[a mean-field microkinetic model on r2SCAN+rVV10//rev-vdW-DF2 (worse than guessing on published processes)] thermal NiCp(NO)/N2H4 ALD of Ni on Ni(111), doses: 10 Pa for 2 s then 100 Pa for 10 s, with 5 s purges (remark: this model missed its lab check; the model has no sink for the precursor's carbon, so any that stays limits growth; saturation is unsure, as dense layers rebuild the surface; self-limited growth): net Ni GPC at 400 °C = 3.7 atoms/nm²